DFT results

hydroxylated hexagonal La2O3(0001), with 10.0 OH per nm², surface O atom (bonded to 3 La, and to In of the adsorbate; 0.8 Å below the adsorbate-free surface's top heavy atom) beside the adsorbed product of the step O-H* + InMe3 → O-InMe2* + CH4, coverage 0.83 per nm²; r2SCAN+rVV10 (remark: one of several forms of this termination; the surface is metastable, as it has a lower form; the product may have lower forms); shortest bond length O-La: 2.43 Å; longest bond length O-La: 2.50 Å; bond length O-In (to the adsorbate): 2.11 Å